DFT results

Within PBEsol, the (311) face of L12 NbRu₃ (5.8 Å thick film) is found to have a density of states within about 0.2 eV of the Fermi level of 1.291 states/eV per atom.